amorphous Ga-Zn-O with Ga:Zn = 2:1, Ga atom (bonded to 5 O; 3.87 Å from the defect) at an O vacancy with one H 3.5 Å away (charge -1; as H on metal; the missing O was bonded to 2 Ga and 1 Zn; the metals nearest to the vacant site are Ga at 1.3 Å, Ga at 1.8 Å, Zn at 2.1 Å, Ga at 3.2 Å and Ga at 3.5 Å) by r2SCAN (remark: not checked against measurements; a learned potential made the glass; metals trap two of the electrons; without the cell's charged background, about 0.2 eV higher per unit of positive charge; with the core hole its sign may differ) -> Ga 1s BE shift (initial state only) vs. mean Ga BE of the defect-free film -0.07 eV, initial-state Ga 1s core-level binding energy shift relative to the same atom in the defect-free structure -0.04 eV
amorphous multicomponent oxide with In, Ga and Zn cations in a mole ratio of 2:3:1, Ga atom (with a share of the trapped electrons; neighbours O at 1.91, 1.92 and 1.93 Å; nearest metal Ga at 2.47 Å; 2.02 Å from the defect) at an O vacancy (charge 0; the missing O was bonded to 2 Ga and 1 Zn; nearest metals Ga at 0.9 Å, Ga at 2.0 Å, Zn at 2.2 Å, Zn at 2.9 Å and Ga at 3.2 Å) by r2SCAN (remark: not checked against measurements; a learned potential made the glass; includes a lasting rearrangement of the glass; with the core hole its sign may differ) -> Ga 1s BE shift (initial state only) vs. mean Ga BE of the defect-free film 0.20 eV, initial-state Ga 1s core-level binding energy shift relative to the same atom in the defect-free structure -0.03 eV
amorphous In-Ga-O with In:Ga = 2:1, Ga atom (bonded to 4 O; 3.54 Å from the defect) at an O vacancy holding two H (charge 0; as two H on metals; the missing O was bonded to 2 In and 1 Ga; nearest metals Ga at 1.9 Å, In at 2.0 Å, In at 2.1 Å, In at 3.4 Å and In at 3.8 Å) by r2SCAN (remark: not checked against measurements; a learned potential made the glass; the structure isn't a minimum in HSE06; includes a lasting rearrangement of the glass; with the core hole its sign may differ) -> Ga 1s BE shift (initial state only) vs. mean Ga BE of the defect-free film -0.25 eV, initial-state Ga 1s core-level binding energy shift relative to the same atom in the defect-free structure -0.17 eV
amorphous multicomponent oxide with In, Ga and Zn cations in a mole ratio of 1:4:1, Ga atom (bonded to 4 O; 3.47 Å from the defect) at an O vacancy (charge 0; the missing O was bonded to 3 Ga; nearest metals Ga at 1.5 Å, Ga at 1.7 Å, Ga at 2.5 Å, Ga at 3.3 Å and Ga at 3.5 Å) by r2SCAN (remark: not checked against measurements; a learned potential made the glass; with the core hole its sign may differ) -> Ga 1s BE shift (initial state only) vs. mean Ga BE of the defect-free film 0.24 eV, initial-state Ga 1s core-level binding energy shift relative to the same atom in the defect-free structure 0.06 eV
amorphous In-Ga-O with In:Ga = 1:2, Ga atom (bonded to 4 O; 3.57 Å from the defect) at interstitial H (charge -1; as H on metal; nearest metals Ga at 1.8 Å, In at 2.0 Å, In at 2.7 Å, Ga at 3.2 Å and In at 3.4 Å) by r2SCAN (remark: not checked against measurements; a learned potential made the glass; usually not the lowest form at this charge; without the cell's charged background, about 0.2 eV higher per unit of positive charge; with the core hole its sign may differ) -> Ga 1s BE shift (initial state only) vs. mean Ga BE of the defect-free film -0.11 eV, initial-state Ga 1s core-level binding energy shift relative to the same atom in the defect-free structure 0.00 eV
amorphous Ga-Zn-O with Ga:Zn = 1:1, Ga atom (bonded to 4 O; 3.72 Å from the defect) at interstitial H (charge -1; as H on metal; nearest metals Zn at 1.7 Å, Ga at 1.8 Å, Zn at 3.1 Å, Zn at 3.2 Å and Ga at 3.2 Å) by r2SCAN (remark: not checked against measurements; a learned potential made the glass; usually not the lowest form at this charge; without the cell's charged background, about 0.2 eV higher per unit of positive charge; with the core hole its sign may differ) -> Ga 1s BE shift (initial state only) vs. mean Ga BE of the defect-free film -0.10 eV, initial-state Ga 1s core-level binding energy shift relative to the same atom in the defect-free structure -0.13 eV
glassy Ga2O3, Ga atom (neighbours O at 1.82, 1.88 and 1.89 Å; H at 1.54 Å; nearest metal Ga at 2.89 Å; 1.54 Å from the defect) at interstitial H (charge -1; as H on metal; nearest metals Ga at 1.5 Å, Ga at 2.5 Å, Ga at 2.8 Å, Ga at 3.0 Å and Ga at 3.2 Å) by r2SCAN (remark: not checked against measurements; a learned potential made the glass; usually not the lowest form at this charge; includes a lasting rearrangement of the glass; without the cell's charged background, about 0.2 eV higher per unit of positive charge; with the core hole its sign may differ) -> Ga 1s BE shift (initial state only) vs. mean Ga BE of the defect-free film -0.28 eV, initial-state Ga 1s core-level binding energy shift relative to the same atom in the defect-free structure -0.43 eV